DFT results

When an ordered monolayer of the thiol C18H38S (R-SH → RS* + ½ H2, R = octadecyl) on clean TiN(100) surface is calculated with optB88-vdW on rev-vdW-DF2 geometries (remark: not checked against measurements; a small difference, which magnifies errors), the energy change per molecule added on taking the packing density from 3.20 to 3.74 per nm² (negative if energy is released) is -2.9 eV and the energy change per molecule added on taking the packing density from 3.74 to 4.48 per nm² (negative if energy is released) is -4.0 eV.
When an ordered monolayer of the alcohol C12H26O (R-OH → RO* + ½ H2, R = dodecyl) on bare W(110) is calculated with r2SCAN+rVV10 on rev-vdW-DF2 geometries (remark: not checked against measurements; a small difference, which magnifies errors), the energy change per molecule added on taking the packing density from 3.54 to 4.04 per nm² (negative if energy is released) is -2.2 eV and the energy change per molecule added on taking the packing density from 4.04 to 4.72 per nm² (negative if energy is released) is -2.3 eV.
When an inhibitor layer of N,N-dimethylaniline (bound by PhNMe2 → C8H10N* + ½ H2) on bare Cu(111) (1.48 nm² cell) is calculated with rev-vdW-DF2//r2SCAN+rVV10 (remark: r2SCAN+rVV10 missed its lab check on layers' densities and losses; this layer may not form), the differential reaction energy per molecule between coverages of 0 and 0.7 nm⁻² is -0.14 eV and the differential reaction energy per molecule between coverages of 0.7 and 1.3 nm⁻² is -0.05 eV.
When an inhibitor layer of acetylacetone (enol) (bound by Hacac + OH* → C5H7O2* + H2O) on a-HfO2 (6.7 OH/nm²) (lateral cell area: 1.19 nm²) is calculated with optB88-vdW//r2SCAN+rVV10 (remark: r2SCAN+rVV10 missed its lab check on layers' densities and losses; one patch of a glass that a learned potential made), the differential reaction energy per molecule between coverages of 0 and 0.8 nm⁻² is -0.74 eV, the differential reaction energy per molecule between coverages of 0.8 and 1.7 nm⁻² is -0.68 eV, the differential reaction energy per molecule between coverages of 1.7 and 2.5 nm⁻² is -0.71 eV, the differential reaction energy per molecule between coverages of 2.5 and 3.3 nm⁻² is -0.42 eV and the differential reaction energy per molecule between coverages of 3.3 and 4.2 nm⁻² is 0.46 eV.
When an inhibitor layer of chlorotrimethylsilane (bound by SiMe3Cl → SiC3H8Cl* + ½ H2) on bare Ru(0001) (1.57 nm² cell) is calculated with rev-vdW-DF2//r2SCAN+rVV10 (remark: r2SCAN+rVV10 missed its lab check on layers' densities and losses; a denser layer of further products may form; a molecule has in effect broken; another form might fill its gaps), the differential reaction energy per molecule between coverages of 0.6 and 1.9 nm⁻² is -1.09 eV.
We ran rev-vdW-DF2//r2SCAN+rVV10 on an inhibitor layer of butylamine (bound by BuNH2 + OH* → C4H10N* + H2O) on a-Al2O3 (7.2 OH/nm²) (lateral cell area: 1.11 nm²) (remark: r2SCAN+rVV10 missed its lab check on layers' densities and losses; one patch of a glass that a learned potential made; some protons have moved; the slab has a lower form) and found that its differential reaction energy per molecule between coverages of 0 and 0.9 nm⁻² is 0.01 eV, its differential reaction energy per molecule between coverages of 0.9 and 1.8 nm⁻² is -0.24 eV and its differential reaction energy per molecule between coverages of 1.8 and 2.7 nm⁻² is 0.26 eV.
We ran BEEF-vdW on rev-vdW-DF2 geometries on an ordered monolayer of the phosphonic acid C12H24F3O3P (R-PO(OH)2 → RPO3H* + ½ H2, R = 12,12,12-trifluorododecyl) on pristine (110) facet of Mo (remark: not checked against measurements; a small difference, which magnifies errors) and found that its energy change per molecule added on taking the packing density from 3.58 to 4.09 per nm² (negative if energy is released) is -1.7 eV and its energy change per molecule added on taking the packing density from 4.09 to 4.77 per nm² (negative if energy is released) is -3.6 eV.
When an ordered monolayer of the silanetriol C12H25F3O3Si (O-H* + R-Si(OH)3 → O-Si(OH)2R* + H2O, R = 12,12,12-trifluorododecyl) on hydroxylated (0001) surface of α-quartz SiO2 (geminal silanols, 9.7 OH/nm²) is calculated with BEEF-vdW on rev-vdW-DF2 geometries (remark: not checked against measurements; the silanes aren't cross-linked; a small difference, which magnifies errors; at one density or more, includes a rearrangement of the surface), the energy change per molecule added on taking the packing density from 3.25 to 4.87 per nm² (negative if energy is released) is -0.1 eV.
When an inhibitor layer of butanethiol (bound by BuSH + OH* → C4H9S* + H2O) on hydroxylated rutile SnO2(110), with 4.7 terminal OH and 4.7 bridging OH per nm² (lateral cell area: 1.29 nm²) is calculated with optB88-vdW//r2SCAN+rVV10 (remark: r2SCAN+rVV10 missed its lab check on layers' densities and losses; this layer may not form), the differential reaction energy per molecule between coverages of 0 and 0.8 nm⁻² is -0.37 eV, the differential reaction energy per molecule between coverages of 0.8 and 1.6 nm⁻² is -0.45 eV, the differential reaction energy per molecule between coverages of 1.6 and 2.3 nm⁻² is -0.32 eV, the differential reaction energy per molecule between coverages of 2.3 and 3.1 nm⁻² is -0.28 eV and the differential reaction energy per molecule between coverages of 3.1 and 3.9 nm⁻² is 0.39 eV.
When an ordered monolayer of the thiol C12H23F3S (R-SH → RS* + H*, R = 12,12,12-trifluorododecyl, H* on a surface anion) on bare m-WO3(001) surface is calculated with r2SCAN+rVV10 on rev-vdW-DF2 geometries (remark: not checked against measurements; a small difference, which magnifies errors; at one density or more, protons moved, so the layer isn't quite the equation's product), the energy change per molecule added on taking the packing density from 1.84 to 3.69 per nm² (negative if energy is released) is -1.9 eV.
When an ordered monolayer of the phosphonic acid C18H39O3P (R-PO(OH)2 → RPO3H* + H*, R = octadecyl, H* on a surface anion) on bare anatase TiO2(101) is calculated with optB88-vdW on rev-vdW-DF2 geometries (remark: not checked against measurements; a small difference, which magnifies errors; at one density or more, protons moved, so the layer isn't quite the equation's product), the energy change per molecule added on taking the packing density from 3.45 to 5.17 per nm² (negative if energy is released) is -3.7 eV.